L12 TiCo3 (space group No. 221) (at a pressure of 16 GPa) was studied in PW91, where its density of states N(E) averaged over approximately EF ± 0.2 eV equals 1.141 states/eV per atom, its mean magnitude of the group velocity on the Fermi surface equals 2.680 10⁵ m/s and its DOS spin polarization near EF equals -20.85 %. Within DFT-LDA, Pd3Cu3Sn2 (space group No. 166) (same cell size and shape as Ni3Cu3Sn2) is found to have a density of states N(E) averaged over approximately EF ± 0.2 eV of 0.284 states/eV per atom. Within PET-OMat-S (machine-learned potential), LiFeC2O6 (space group No. 155) (+1.5% uniaxial strain parallel to [0001]) is found to have an energy relative to the unstrained structure of 0.807 meV atom⁻¹ and a stress along the uniaxial loading direction (positive for tension) of 1.662 GPa. Within WC, HfVO4 (space group No. 115) is found to have a maximum site-projected spin moment of 1.031 μ_B.